{"formula": "MoPI", "sg": "P63mc", "case": "sheet, 1 layer", "xc": "DFT-LDA", "remark": "doubtful", "density of states within about 0.2 eV of the Fermi level [states/eV per atom]": 0.524}
{"formula": "Pb3S2Se", "sg": "Immm", "xc": "DFT (PBEsol)", "shear modulus (Hill average) [GPa]": 31.52, "Young's modulus (Hill average) [GPa]": 80.01, "Poisson's ratio (Hill average)": 0.269, "longitudinal speed of sound in a polycrystal [km/s]": 3.542, "transverse speed of sound in a polycrystal [km/s]": 1.991}
{"formula": "NbSeTe", "sg": "P3̄m1, No. 164", "xc": "PBE+D3(BJ)", "lattice constant a [Å]": 3.531, "lattice constant c [Å]": 12.99}
{"formula": "WMoS3Te", "case": "sheet", "xc": "DFT-LDA", "remark": "doubtful", "ionization potential [eV]": 6.11}
{"formula": "AlGaS3", "sg": "R3c", "xc": "PBE+D3(BJ)", "volume [Å³ per atom]": 17.5}
{"formula": "(112̄0) CaF₂HfO₂ surface", "sg": "R3m, No. 160", "case": "film thickness 7.3 Å", "xc": "DFT-LDA", "mean distance to the nearest neighbour [Å]": 2.052, "distance between the film's outermost nuclei [Å]": 6.268, "shortest distance between two atoms [Å]": 1.915}
{"formula": "MoN", "sg": "P6₃/mmc, No. 194", "case": "neutral vacancy on the Mo sublattice (VMo) (site 1 of 2), 32-site supercell", "xc": "DFT-LDA", "density of states within about 0.4 eV of the Fermi level [states/eV per atom]": 0.396}
{"formula": "SnGeO4", "sg": "Cmmm", "case": "(100) surface, 9.7 Å film", "xc": "DFT (PBEsol)", "ionization potential [eV]": 7.77}
{"formula": "CN₃Ti₄", "sg": "P4/mmm, No. 123", "case": "neutral vacancy on the N sublattice (VN) (site 2 of 2), 32-site supercell", "xc": "DFT (PBEsol)", "mean outward shift of the defect site's first shell of neighbours [Å]": 0.077, "largest shift of a host atom [Å]": 0.083}
{"formula": "alpha-quartz GeO2", "sg": "P3221", "case": "(0001) surface, 7.6 Å film", "xc": "r²SCAN+D3(BJ)", "electron affinity [eV]": 5.41}
{"formula": "Al₁₂NbTa₂Ti", "sg": "Pmmm, No. 47", "case": "neutral Ta-on-Al antisite (TaAl) (site 2 of 6), 32-site supercell", "xc": "r2SCAN meta-GGA", "density of states within about 0.4 eV of the Fermi level [states/eV per atom]": 0.271}
{"formula": "SnHfSiO6", "sg": "P2", "xc": "MACE-MPA-0 (machine-learned potential)", "volume [Å³ per atom]": 20.2}
{"formula": "MoN₆Ta₃W₂", "sg": "P3, No. 143", "xc": "PET-OMat-S (machine-learned potential)", "bulk modulus [GPa]": 336}
{"formula": "(111) fluorite CdF₂ surface", "case": "film thickness 15.8 Å", "xc": "RPBE", "ionization potential [eV]": 8.09, "expt.": "CdF2 (Fm-3m): ionisation energy = 11.7 eV (photoemission threshold, Ar-sputtered and annealed surface, UPS)"}
{"formula": "(110) MoNTi surface", "sg": "I4₁md, No. 109", "case": "film thickness 7.4 Å", "xc": "DFT (PBEsol)", "density of states within about 0.2 eV of the Fermi level [states/eV per atom]": 0.839}
{"formula": "Cd2HgSSe2", "sg": "Imm2", "case": "(100) surface, 8.5 Å film", "xc": "PBE+D3(BJ)", "electron affinity [eV]": 4.51}